Simulation summary

r²SCAN ΔSCF on r²SCAN+rVV10 geometries gives a C atom (bonded to 2 H and 2 C) of intact adsorbed 3-hexyne on uncovered (0001) face of ruthenium (surface concentration Γ = 0.99 nm⁻²) (remark: not checked against measurements) a core-level C 1s binding-energy shift (relative to C bonded to 2 H and 2 C in gaseous hexyne, after adding the adsorbate-free surface's work function) of -1.60 eV, an initial-state part of the C 1s shift (relative to C bonded to 2 H and 2 C in gaseous hexyne, after adding the adsorbate-free surface's work function) of 0.84 eV and a final-state (screening) part of the C 1s shift (relative to C bonded to 2 H and 2 C in gaseous hexyne, after adding the adsorbate-free surface's work function) of -2.44 eV. transition-state theory on HSE06-D3(BJ)//r²SCAN+rVV10 gives bis(ethylcyclopentadienyl)ruthenium adsorbed on a full inhibitor layer of (dimethylamino)trimethylsilane (bound by SiMe3(NMe2) + H* → SiC3H9* + C2H7N; 2.7 per nm²), less one molecule per cell, on amorphous Al2O3 with 7.2 OH per nm² (1.11 nm² cell, gas at 10 Pa) (remark: not checked against measurements; one patch of a glass that a learned potential made; the slab has a lower form; with estimated vibrations) a log10 of the equilibrium fractional coverage by the intact molecule at 250 °C, ignoring reactions of -5.1.